{"formula": "cubic RhMoZr2", "sg": "Fm-3m", "xc": "PET-MAD-S 1.6 (machine-learned potential)", "remark": "without LO-TO splitting", "maximum zone-center phonon frequency (no LO-TO splitting) [cm-1]": 186}